{"compound": "monoclinic YNbS₄", "space_group": "C2/c", "method": "MACE-MPA-0 (machine-learned potential)", "atomic volume [A^3/atom]": 22.0}